Computed values

Os + Tl system (two neutral atoms in free space), lowest electronic state found, positive if the Tl end is positive by scalar-relativistic r2SCAN => dipole moment with the atoms 1 Å apart -2.38 D, dipole moment with the atoms 1.1 Å apart -3.28 D, dipole moment with the atoms 1.2 Å apart -0.52 D, dipole moment with the atoms 1.3 Å apart -2.46 D, dipole moment with the atoms 1.4 Å apart -1.82 D, dipole moment with the atoms 1.5 Å apart -1.14 D
perovskite BaZrO3 with 1 Sc_Zr and 1 Ta_Zr substitutions in 8 formula units, lowest arrangement found, stress-free, space group P4/mmm by r2SCAN+rVV10 (remark: not checked against measurements; its symmetry isn't settled) => average distance from Ba to its bonded neighbors 2.951 Å, shortest bond distance involving barium 2.908 Å, ECoN(Ba) 12.0, largest deviation of Ba from its ideal lattice site 0.05 Å, average distance from Zr to its bonded neighbors 2.093 Å, shortest bond distance involving zirconium 2.073 Å